{"formula": "zinc blende AlAs", "case": "B-for-As substitution (B_As), neutral charge state, spin magnetic moment 2 μ_B", "xc": "DFT (r2SCAN)", "remark": "rough, as its electronic state depends on the k-points; sensitive to a small gap between the defect's levels", "spring constant for stretching between boron and the closest aluminum atom [eV/Å²]": 8.0, "bond-stretching force constant between boron and each of its 2nd to 4th closest aluminum atoms [eV/Å²]": 3.2}